## rocksalt BaS, at 2 GPa
r2SCAN meta-GGA results
melting point: 2648 K
measured: BaS (Fm-3m) at ambient pressure: melting point 2227 °C